Simulation summary

anhydrite (CaSO4) in Cmcm by DFT (PBEsol) (remark: doubtful) → directionally averaged hole effective mass (harmonic mean) 3.606 m_0
ordered Sn0.25Ge0.75O2 in Immm, -2.4% [010] uniaxial strain by HSE06@PBE → calculated bandgap energy 3.17 eV
MnFe2Ru2Ni7 in Pmmm by MACE-MPA-0 (machine-learned potential) → min. optical phonon freq. at Γ (imag. as negative) 99.86 cm^-1
La6HgInC2 in P4/mmm by SevenNet-0 (machine-learned potential) → G_H 19.96 GPa, modulus of elasticity (Hill average) 53.84 GPa, elastic constant C11 97.34 GPa, elastic constant C12 40.33 GPa, elastic constant C13 40.46 GPa, elastic constant C33 97.62 GPa
B2NP in P-6m2, P = 3 GPa by GFN1-xTB (tight binding) (remark: doubtful) → directionally averaged hole effective mass (harmonic mean) 0.206 m_0
FePd2PtNi4 in P4mm by MACE-MPA-0 (machine-learned potential) → atomic volume 12.9 A^3/atom
LuYNi8B8 in P-4m2 by DFT (PBE) → net spin moment 0.00 Bohr magnetons per atom
V3Ni5B2 in P4/mbm by DFT (PBE) → net spin moment 0.36 Bohr magnetons per atom
BaSrRhO4 in I4mm by MACE-MPA-0 (machine-learned potential) → atomic volume 15.1 A^3/atom
FeCoB in Ima2, -0.75% biaxial strain in the (001) plane by DFT (PBEsol) → maximum distance from Fe to its first-shell neighbors 2.648 Å, strain along the (001) plane normal 0.636 %
Sr2TiSnO6 in I4/m by HSE06 hybrid DFT → calculated minimum direct band gap 4.402 eV
ordered Mg0.5Zn0.5CoF5 in C2 by LAK → maximum atom-resolved spin moment 3.283 μB